At the r2SCAN+rVV10 level, a (10-2)-oriented C10H14N2O8P2Zn2 surface in No. 14 (top layer H, then O, PO (out of CPO), Zn (out of ZnH) and 2 O, from the bulk band edges) shows a CBM depth below vacuum of 4.5 eV.
According to r²SCAN, the (100) surface of Na2Pd(NO3)4 in P21/c (ending in O over O and N, from the bulk band edges) has a CBM depth below vacuum of 4.2 eV.
According to r²SCAN, a (010)-oriented LiIO3 surface in No. 33 (top layer O, then O, from the bulk band edges) has a CBM depth below vacuum of 3.4 eV.
At the r2SCAN+rVV10 level, a (001)-oriented Bi2OSe2 surface in No. 129 (top layer Se, then Bi, from the bulk band edges) shows a CBM depth below vacuum of 4.6 eV.
According to r²SCAN, a (101)-oriented CuRhSiS4 surface in No. 74 (top layer half a plane of Si, then Cu, from the bulk band edges) has a CBM depth below vacuum of 4.5 eV.
According to r2SCAN+rVV10, the (10-1) surface of AgOCN in P21/m (ending in O over C, from the bulk band edges) has a CBM depth below vacuum of 2.7 eV.
At the HSE06 level, a (100)-oriented pyrite FeS2 surface (top layer S, then Fe, from the bulk band edges) shows a CBM depth below vacuum of 4.0 eV.
According to r²SCAN, a (10-12)-oriented CuScS2 surface in No. 156 (top layer S, then Sc, from the bulk band edges) has a CBM depth below vacuum of 4.0 eV.